triclinic Bi4MgO8 (space group P-1, #2) by LDA (remark: doubtful: it includes the strain energy of another functional's geometry) => E_form -1.53 eV per atom
hexagonal Ga2Mg6Ni (space group P-62m, #189) by r2SCAN => E_form -0.14 eV per atom
rhombohedral AlGa6N3Sb4 (space group R3m, #160) by PBEsol => E_form 0.14 eV per atom
orthorhombic FeO8Sn2Ta (space group Immm, #71) by r2SCAN+rVV10 (remark: not the ground state) => E_form -2.21 eV per atom
monoclinic CrNbSi6Ta4 (space group P2/m, #10) by HSE06 => E_form -0.05 eV per atom
hexagonal AgCo7 (space group P-6m2, #187) by PBEsol => E_form 0.19 eV per atom
trigonal O9Sc2Sr3Ti (space group P-3m1, #164) by SevenNet-0 (machine-learned potential) => E_form -2.95 eV per atom
hexagonal GeMnTa (space group P-62m, #189) by r2SCAN (remark: doubtful: it includes the strain energy of another functional's geometry) => E_form -0.25 eV per atom
ZrPtNi3Pd (space group Cc) by PET-OMat-S (machine-learned potential) => E_form -0.47 eV per atom
tetragonal AgBaFTe (space group P4/nmm, #129) by SevenNet-l3i5 (machine-learned potential) => E_form -2.01 eV per atom
Co4RuNi (space group P-6m2) by MACE-MPA-0 (machine-learned potential) => E_form 0.09 eV per atom
orthorhombic Cr5Mn (space group Cmmm, #65) by RPA@r2SCAN => E_form 0.02 eV per atom
rhombohedral Al2CaO6Zr (space group R3, #146) by r2SCAN => E_form -3.45 eV per atom
cubic Au7Co (space group Fm-3m, #225) by HSE06 (remark: not the ground state) => E_form -0.02 eV per atom
SiGeS4 (space group P-3m1) by r2SCAN+rVV10 => E_form -0.52 eV per atom
tetragonal Na2O4RbRe (space group I-4, #82) by HSE06 => E_form -1.58 eV per atom
tetragonal Dy2S2Te (space group I4/mmm, #139) by PBEsol => E_form -1.57 eV per atom
tetragonal Cd4HfSc3 (space group P4/mmm, #123) by PBEsol => E_form -0.23 eV per atom
cubic CoCu4Zr (space group F-43m, #216) by MS1 (remark: doubtful: it includes the strain energy of another functional's geometry) => E_form -0.17 eV per atom
trigonal ordered Zr0.75Ti0.25Sb (space group P3m1, #156) by r2SCAN => E_form -0.73 eV per atom
rock-salt HgS (space group Fm-3m) by r2SCAN (remark: doubtful: it includes the strain energy of another functional's geometry) => E_form -0.12 eV per atom [experiment: HgS (phase not stated): formation enthalpy = -58.2 kJ/mol (298 K)]
HfZrV2N4 (space group P3m1) by r2SCAN+D3(BJ) (remark: doubtful: it includes the strain energy of another functional's geometry) => E_form -1.17 eV per atom
monoclinic CaCl5Fe (space group C2/c, #15) by r2SCAN (remark: not the ground state) => E_form -1.71 eV per atom
MoRu2Ni (space group P4/mmm) by RPA@r2SCAN => E_form 0.02 eV per atom